rhombohedral Ag1 C1 Nb2 in R$\bar{3}$m
functional: GAM
mean atomic volume: 15.3 Å³/atom

In3AlNSb3 in Amm2, +3% shear strain between [010] and [001]
functional: PET-OMAD-S (machine-learned potential)
frequency of the lowest Γ-point optical mode (negative values denote imaginary frequencies): 27.45 cm⁻¹

tetragonal Al5 As1 P4 in I$\bar{4}$m2, -2.4% uniaxial deformation along [100]
functional: HSE06
theoretical min. direct gap: 2.202 eV

β-cristobalite SiO$_2$ in I$\bar{4}$2d, (100) biaxial strain, ε = +1.5%
functional: r2SCAN
unit cell dimension c: 7.435 angstrom
density ρ: 2.137 g/cm3
mean nearest-neighbor separation: 1.613 angstrom
distance from silicon to the closest atom in its first coordination shell: 1.612 angstrom
longest Si–X distance (X = first-shell neighbor): 1.615 angstrom
experiment: unstrained SiO2 (hexagonal quartz-like): density 2.65 g/cm³; unstrained SiO2 (β-cristobalite, I-42d): a = 5.07, c = 7.17 Å

trigonal Hf1 O6 Zr2 in P$\bar{3}$1m
functional: PBEsol
hole effective mass (harmonic mean over directions): 1.048 m₀
Hill shear modulus: 102.5 GPa
E$_{VRH}$: 263.4 GPa
single-crystal elastic constant C11: 371.0 GPa
single-crystal elastic constant C12: 174.7 GPa

orthorhombic Nb1 Pt1 in Amm2, +0.5% uniaxial deformation along [001]
functional: PET-MAD-S 1.6 (machine-learned potential)
strain energy: 0.162 meV atom⁻¹
tension-positive uniaxial stress: 0.670 GPa

full-Heusler TiFe$_2$Ge
functional: PET-OMat-S (machine-learned potential)
remark: without LO-TO splitting
highest Γ-point phonon frequency: 282 cm⁻¹

tetragonal Ba3 La1 in I4/mmm
functional: rMS-RPBEl
DOS within ~0.2 eV of E$_F$: 1.993 states/eV per atom
average band velocity magnitude at E$_F$: 2.454 10⁵ m/s